Computed values

compound  case  theory  remark  normal stress at 21% elongation [GPa]
substitutional Te solute at the (221)[1-10] Σ9 symmetric tilt grain boundary of fcc Cu  areal density of 1 Te per 0.39 nm² of interface, extension normal to the interface at 0 K, in-plane cell vectors frozen, 80-site bicrystal, minimum width 5.1 Å, interfaces 12 Å apart, strain relative to the Te-free bicrystal length, tensile stress positive  RPBE  not fully relaxed  4.9